Computed values

| compound | space group | system | method | mean tensile surface stress (τ11 + τ22)/2 [N/m] |
|---|---|---|---|---|
| Nb10Si6C | P-31m | (10-10) surface, ending in 2 Si over 2 Nb | DFT-r2SCAN | 4.3 |